Computed values

crystal  symmetry  theory  calculated absorption onset relative to the band gap [eV]  direct absorption edge (α = 10 μm⁻¹) [eV]  direct absorption coefficient at 589 nm [per μm]  ideal solar cell efficiency η (thickness L = 0.5 μm, direct absorption) [%]
Pb4 Po1 S4 Sn1  R3m  r2SCAN+rVV10 shifted to the HSE06 gap  0.12  1.42  40  15.3
CaYON  P4/mmm  r2SCAN shifted to the HSE06 gap  0.01  2.41  5.2  27.4
Bi1 Mg1 Rb1  P4/nmm  r2SCAN+rVV10 shifted to the HSE06 gap  0.14  2.26  7.5  26.0
Lu1 Mo1 O4  C2/c  r2SCAN+U shifted to the HSE06 gap  0.73  3.95  0.64  9.6